Q: What does HISS+SOC give for orthorhombic Zr₃TiHf₂Ge₄ (space group Amm2, no. 38)?
A: The DOS within ~0.2 eV of EF is 0.517 states/eV per atom.